First-principles data

At the DFT (LDA) level, a GeSiTi4(101) slab (No. 124) (film thickness 5.8 Å) shows a density of states N(E) averaged over approximately E_F ± 0.2 eV of 1.153 states/eV per atom. At the hybrid DFT (HSE06) level, a film with its surfaces parallel to the (010) planes of GaIn2Mg3 (~14 Å thick ({110} of the parent tetragonal lattice), outermost Ga replaced by Pb) (remark: doubtful) shows a density of states N(E) averaged over approximately E_F ± 0.2 eV of 0.399 states/eV per atom. According to DFT (r2SCAN), a Hf2Sb(001) slab (No. 139) (film thickness 14.2 Å) has a density of states N(E) averaged over approximately E_F ± 0.2 eV of 1.088 states/eV per atom. At the DFT (PBEsol) level, a film with its surfaces parallel to the (110) planes of Cu2Hf3Rh (approximately 9 Å thick, {110} in cubic notation, with gold replacing the outermost copper) shows a density of states N(E) averaged over approximately E_F ± 0.2 eV of 0.890 states/eV per atom.